DFT results

GaN (10-10) surface, otherwise clean, reaction Cl* + H* → HCl(g) (recombinative desorption) at two top atoms that face each other across a trough (Ga-Cl and N-H), 1.32 nm² slab cell | r2SCAN+rVV10 (remark: not checked against measurements) | reaction energy ΔEr to the isolated products 2.87 eV
reaction Ta(NH3)(Cp)* → Ta(NH3)* + (Cp)* on N-terminated ε-TaN(10-11) | r2SCAN+rVV10//rev-vdW-DF2 (remark: this method puts whole depositions too far uphill) | reaction energy at infinite separation of the adsorbed species 0.82 eV
H-covered AlN(0001)-2×2 with N adatoms, reaction B(C2H5)3(g) + H* → B(C2H5)2* + C2H6(g) (exchange with a surface group; the molecule's C atom bonds to the surface group's H atom, and the rest of the molecule stays on the surface) at a surface N adatom, periodic cell with a 1.00 nm² cross section | RPBE//r2SCAN+rVV10 (remark: not checked against measurements) | net energy change from isolated reactants to isolated products -0.69 eV | energy change on going from infinitely separated reactants to surface-bound products, before any desorb -0.39 eV | E_des of the gas-phase product -0.30 eV
Hf(CH3O)(CH3)(ads) → Hf(CH3O)(ads) + CH3(ads) on mixed-terminated (Hf/N) HfN(100) | r2SCAN+rVV10//rev-vdW-DF2 (remark: this method puts whole depositions too far uphill) | reaction energy at infinite separation of the adsorbed species 0.89 eV
surface reaction CH2CH(CH2)O(ads) + O(ads) → CH2CH(CH)O(ads) + OH(ads) on Rh(100) | optB88-vdW//rev-vdW-DF2 (remark: not checked against measurements) | reaction energy at infinite separation of the adsorbed species 0.12 eV
the reaction CH3C(CH2)NH2* → CH2C(CH2)NH2* + H* on Ni/Si-terminated NiSi(010) (axes b < a < c) | rev-vdW-DF2 (remark: not checked against measurements) | reaction energy at infinite separation of the adsorbed species 0.26 eV
loss of one H atom from adsorbed BH3 to the Ir(111) surface, leaving BH2* and H*, at a chlorine precoverage of 7.8 atoms per nm², simulation cell of 1.03 nm² in the surface plane | r2SCAN+rVV10//rev-vdW-DF2 (remark: not checked against measurements; the layer rearranges into a higher form than its reference, and a lower one may exist; an adsorbed state may be short-lived; the search may have missed a lower arrangement of the layer) | reaction energy at infinite separation of the adsorbed species 0.12 eV
(100) HfF4, ligand transfer F* + Al(CH3)3 → CH3* + AlF(CH3)2, which hands CH3 to a top Hf atom (originally bonded to 6 F; already with 1 CH3 in place of as many F), lateral cell area of 1.52 nm² | rev-vdW-DF2//r2SCAN+rVV10 (remark: not checked against measurements; the product has a lower form) | energy of reaction between the separated reactants and the separated products 0.80 eV | desorption energy of the volatile product 1.86 eV
Cl/α-cristobalite SiO2(101) at a coverage of 4.9 nm⁻², etch step (*O)3SiCl + HF(g) + H2O(g) → (*O)2SiClF + *OH + H2O(g) (HF breaking the Si-O back bond, with H2O as the proton's relay), periodic slab with a lateral area of 1.63 nm² | r2SCAN+rVV10 (remark: not checked against measurements; the product is barely a minimum) | final-state energy relative to the separated reactants (products still adsorbed) 0.10 eV
the reaction CH3C(CH3)NCCH3* → CH3C(CH3)N* + CH3C* on Al-terminated Ni2Al3(10-11) | RPBE//rev-vdW-DF2 (remark: not checked against measurements) | reaction energy at infinite separation of the adsorbed species -1.35 eV
Ge(111) with a monolayer of H (one on each outermost Ge atom), etch step (*Ge)SiH2(OH) → *GeH + SiH(OH)(g) (SiH(OH) leaving), periodic slab with a lateral area of 1.25 nm² | rev-vdW-DF2//r2SCAN+rVV10 (remark: r2SCAN+rVV10 missed its lab check on desorption) | energy of reaction to form the isolated products 2.29 eV
the reaction CHC* → C2* + H* on Si/Ti-terminated Ti5Si3(0001) | RPBE//rev-vdW-DF2 (remark: not checked against measurements; the program warned about an electronic state; an adsorbed atom has sunk below the surface) | reaction energy at infinite separation of the adsorbed species -0.96 eV